Formula & Space group & Case & Functional & Remark & Result \\
\hline
amorphous In-Ga oxide (In:Ga = 1:5) & - & O atom (of a hydroxyl; neighbours Ga at 1.87 Å (which has 4 O), Ga at 2.29 Å (5 O); H at 0.969 Å; 0.97 Å from the defect) at interstitial H (charge -1; as a hydroxyl; nearest metals Ga at 2.4 Å, Ga at 2.6 Å, Ga at 2.7 Å, Ga at 2.7 Å and Ga at 2.8 Å) & LAK ΔSCF on r²SCAN geometries & a learned potential made the glass; metals trap two of the electrons, and in HSE06 such forms are almost never as stable as charge +1; without the cell's charged background, about 0.2 eV higher per unit of positive charge & O 1s core-level binding energy shift relative to the O average in the defect-free film 1.29 eV \\
Mo(110)-(2×1) with 0.5 ML of O in threefold hollow sites & - & C atom (in C8H21N2Si; bonded to 3 H and C; one of 4 alike) of reacted SiH2(NEt2)2 (split into C8H21N2Si (on O) and H (on Mo)), 0.55 nm⁻² coverage & PBEsol ΔSCF on r²SCAN+rVV10 geometries & its lab check passed, but had no case like this; other products may be lower; the hole is probably overscreened in this small cell & C 1s core-level binding energy (CLBE, Fermi-level reference, aligned to one measured peak) 285.04 eV \\
α-Al2O3 & R-3c, no. 167 & N-Ga pair (N_O–Ga_Al), most stable geometry for each charge state & HSE06 & the supercell may bias an open shell's anisotropy; not checked against measurements & defect level E(0/-1) − Ev, hydrostatic strain with ΔV/V₀ = -1.5% 2.735 eV; defect level E(0/-1) − Ev, hydrostatic strain with ΔV/V₀ = +1.5% 2.693 eV; CTL (0/-1) referenced to the valence band edge, -2% in-plane biaxial strain on (001) 2.720 eV; CTL (0/-1) referenced to the valence band edge, +2% in-plane biaxial strain on (001) 2.515 eV; ε(0/-1) − E_VBM for the lowest-energy orientation under [100] uniaxial stress at -1% strain 2.720 eV; ε(0/-1) − E_VBM for the lowest-energy orientation under [100] uniaxial stress at +1% strain 2.692 eV \\
chromium at the coincidence-lattice interface of ruthenium (0001) with the nitrogen-terminated (111) face of TiN & - & Ru-site substitutional solute 0.8 Å off the interface plane, 1 solute per 1.01 nm², 16:13 surface-cell ratio, 13.9° in-plane rotation, TiN under 0.3% and 0.3% strain & r²SCAN & not checked against measurements; an idealized interface, with no sites tried inside the TiN & segregation energy relative to a substitutional site in bulk Ru (negative = favorable segregation) -1.03 eV \\
F_O in amorphous Ga-Zn oxide (Ga:Zn = 2:1) & - & site: O, original bonds: O–Ga 1.84 Å, O–Ga 1.88 Å, O–Zn 1.96 Å & HSE06 & a learned potential made the glass; not checked against measurements; one site in one model; one of its charges may have a lower form; includes a lasting rearrangement of the glass & (1+/1-) charge transition level below the CBM -0.47 eV \\
H-terminated Si(111) (one H per surface Si atom) & - & etch step (*Si)3Si(CH3) + H2O(g) → (*Si)2Si(CH3)(OH) + *SiH (H2O breaking the Si-Si back bond), 1.15 nm² slab model & transition-state theory on rev-vdW-DF2//r²SCAN+rVV10 & r2SCAN+rVV10 missed its lab check on barriers & log10 of the elementary-step rate per free surface site in s⁻¹ from the gas at p = 1 Torr and T = 25 °C -29.7; log10 of the elementary-step rate per free surface site in s⁻¹ from the gas at p = 1 Torr and T = 250 °C -16.2; log10 of the elementary-step rate per free surface site in s⁻¹ from the gas at p = 1 Torr and T = 600 °C -8.8; log10 of the rate constant in s⁻¹ for reaction from the adsorbed state at 25 °C -23.9 \\
GaN(1-100) with an overlayer of SiO2 & - & Ga atom (bonded to 3 N at 1.96 to 1.97 Å and 1 Ga at 2.85 Å; 1.9 Å from the defect's centre; 3.7 Å into the GaN from the interface) at an N vacancy (charge 0; spin moment 1 μB; 4.4 Å into the GaN from the interface) in a stack & PBEsol ΔSCF on HSE06 geometries & atoms' shifts narrowly missed their lab check; one small model of the interface & gallium 2p chemical shift excluding final-state screening, referred to the average photoemission line inside the GaN without the defect 0.27 eV; Ga 2p core-level shift due to final-state screening, measured from the interior average of the GaN with the defect absent -0.50 eV \\
InGaZnO4 in the amorphous phase & - & O atom (bonded to 1 In, 1 Ga and 1 Zn; 3.56 Å from the defect) at an O vacancy with one H 2.1 Å away (charge -1; as H on metal; the missing O was bonded to 1 Ga and 2 Zn; the metals nearest to the vacant site are Zn at 1.4 Å, Ga at 1.6 Å, Zn at 2.8 Å, Zn at 3.4 Å and Zn at 3.6 Å) & r²SCAN & such values missed their lab check; a learned potential made the glass; metals trap two of the electrons, and in HSE06 such forms are almost never as stable as charge +1 & ¹⁷O QCC (C_Q) 5.01 MHz; asymmetry parameter of the nuclear quadrupole interaction 0.46 \\
adsorbate-free Rh(111) surface & - & ordered monolayer of the phosphonic acid C11H25O3P (R-PO(OH)2 → RPO3H* + ½ H2, R = undecyl), surface density 4.6 molecules per nm², 2 in each cell & rev-vdW-DF2 & - & no. of gauche bonds in tails 0 per cell; mean number of adsorbate–substrate bonds 2 per molecule; mean bond length between adsorbate O and surface Rh 2.12 Å \\
amorphous In-Ga-Zn oxide (In:Ga:Zn = 2:1:2) & - & O atom (neighbours Ga at 1.91 Å (which has 5 O), In at 2.13 Å (5 O), Zn at 2.17 Å (4 O), In at 2.30 Å (6 O)), defect-free, quenched sample 7, 1 eV broadening, energy scale calibrated to ZnO's measured peak & r²SCAN with half a core hole & such values missed their lab check; a learned potential made the glass & X-ray absorption onset E_onset at the O K edge (0.25 Mb criterion) 531.91 eV; absorption-weighted mean photon energy ⟨E⟩ at the O K edge from 528 to 548 eV 538.44 eV; position of the 1st of 2 absorption peaks at the O K edge 534.9 eV; position of the 2nd of 2 oxygen K-edge absorption peaks 538.2 eV \\
aqueous cleavage of the Si-O bond of Si(CH3)(OH)2-OSiH3 (a cluster model of a low-k organosilicate) by water (helped by acetic acid) & - & 3 additional explicit H₂O, etchant at 1 mol L⁻¹, associative reaction path & r²SCAN-D4/SMD//B3LYP-D4 & this method missed its lab check & Gibbs free energy of the reactant complex relative to the separated reactants at 25 °C 8.7 kJ/mol; ΔG(separated reactants → intermediate adduct) at 25 °C 66.9 kJ/mol; ΔG‡ of TS2 (Si–O scission with 2 H transfers, 25 °C) measured from the separated reactants 79.6 kJ/mol; Gibbs energy ΔG of the post-reactive complex relative to the reactants at infinite separation (25 °C) 16.4 kJ/mol \\
reaction Al(dmap)(CH3)* → Al(dmap)* + CH3* on Al/Cu-terminated θ-CuAl2(101) & - & dmap: 1-dimethylamino-2-propoxide & harmonic transition-state theory on r²SCAN+rVV10//rev-vdW-DF2 & the same calculation in rev-vdW-DF2 missed its lab check on barriers & decadic logarithm of the forward rate coefficient in s⁻¹ at 200 °C 0.8; decadic logarithm of the forward rate coefficient in s⁻¹ at 300 °C 2.8; decadic logarithm of the forward rate coefficient in s⁻¹ at 400 °C 4.2; base-10 logarithm of the per-site reverse rate constant in s⁻¹ at 300 °C and unit coverages 3.5 \\